First-principles data

Zr4ZnC2Bi (P-6m2) | LDA | mean atomic volume 16.9 Å^3/atom